Calculated properties

With HSE06, we obtain for WMn2 (C2/m) a density of states within about 0.2 eV of the Fermi level of 0.353 states/eV per atom, a spin polarisation near the Fermi level of 8.80 % and a largest spin moment on one atom of 4.168 μB. With PBEsol+D3(BJ), we obtain for Ga2C (P6_3/mmc) a density of states within about 0.2 eV of the Fermi level of 0.096 states/eV per atom. Calculations on CrTi2 (Cmcm) (at 2 GPa) with HSE06 yield a density of states within about 0.2 eV of the Fermi level of 0.862 states/eV per atom. With r²SCAN, we obtain for Al3Pt2 (P-3m1) a density of states within about 0.2 eV of the Fermi level of 0.164 states/eV per atom, a Drude plasma energy (mean over directions) of 5.539 eV, a Drude plasma energy (in the basal plane) of 6.067 eV, a Drude plasma energy (along c) of 4.292 eV, a resistivity times mean free path, ρλ (mean over directions) of 17.30 10⁻¹⁶ Ω m² and a resistivity times mean free path, ρλ (in the basal plane) of 14.40 10⁻¹⁶ Ω m². With r²SCAN, we obtain for FeV3Ta2 (R-3m) a density of states within about 0.2 eV of the Fermi level of 0.816 states/eV per atom. Calculations on Rh3TaTi2 (P4/mmm) with r²SCAN yield a density of states within about 0.2 eV of the Fermi level of 0.962 states/eV per atom, a Drude plasma energy (mean over directions) of 5.066 eV, a Drude plasma energy (in the basal plane) of 5.071 eV, a Drude plasma energy (along c) of 5.058 eV, a resistivity times mean free path, ρλ (mean over directions) of 8.186 10⁻¹⁶ Ω m² and a resistivity times mean free path, ρλ (in the basal plane) of 8.011 10⁻¹⁶ Ω m². With AM05, we obtain for NbAlC (P4/nmm) a density of states within about 0.2 eV of the Fermi level of 0.460 states/eV per atom. With r²SCAN, we obtain for Ta2Pd (I4/mcm) a density of states within about 0.2 eV of the Fermi level of 0.869 states/eV per atom, a Drude plasma energy (mean over directions) of 3.673 eV, a Drude plasma energy (in the basal plane) of 3.205 eV, a Drude plasma energy (along c) of 4.463 eV, a resistivity times mean free path, ρλ (mean over directions) of 12.89 10⁻¹⁶ Ω m² and a resistivity times mean free path, ρλ (in the basal plane) of 15.80 10⁻¹⁶ Ω m². Calculations on Mo2GeSi3 (P4mm) with r2SCAN+SOC yield a density of states within about 0.2 eV of the Fermi level of 0.074 states/eV per atom. Calculations on VW3CN (Imm2) with r²SCAN yield a density of states within about 0.2 eV of the Fermi level of 0.375 states/eV per atom. Calculations on Sn2InAu (P4mm) with HSE06 yield a density of states within about 0.2 eV of the Fermi level of 0.346 states/eV per atom, a mean Fermi velocity of 8.919 10⁵ m/s, an elastic constant C11 of 62.76 GPa, an elastic constant C12 of 68.00 GPa, an elastic constant C13 of 51.40 GPa and an elastic constant C33 of 64.05 GPa. With SOGGA, we obtain for AlWV (I4mm) a density of states within about 0.2 eV of the Fermi level of 0.609 states/eV per atom, a mean Fermi velocity of 3.096 10⁵ m/s, a Drude plasma energy (mean over directions) of 3.473 eV, a Drude plasma energy (in the basal plane) of 3.277 eV, a Drude plasma energy (along c) of 3.835 eV and a resistivity times mean free path, ρλ (mean over directions) of 15.67 10⁻¹⁶ Ω m². Calculations on AgAuIn2 (Amm2) with mBEEF yield a density of states within about 0.2 eV of the Fermi level of 0.291 states/eV per atom. With rev-vdW-DF2, we obtain for Au3Sc2Ca (P4/mmm) a density of states within about 0.2 eV of the Fermi level of 0.695 states/eV per atom. Calculations on YNb2Ge2 (I4/mmm) (on the lattice of YV2Ge2) with GGA-PBEsol yield a density of states within about 0.2 eV of the Fermi level of 0.303 states/eV per atom, a Drude plasma energy (mean over directions) of 4.675 eV, a Drude plasma energy (in the basal plane) of 5.069 eV, a resistivity times mean free path, ρλ (mean over directions) of 16.50 10⁻¹⁶ Ω m², a resistivity times mean free path, ρλ (in the basal plane) of 14.67 10⁻¹⁶ Ω m² and a resistivity times mean free path, ρλ (along c) of 21.97 10⁻¹⁶ Ω m². Calculations on Sn4SiGe5 (Imm2) with LDA yield a density of states within about 0.2 eV of the Fermi level of 0.087 states/eV per atom.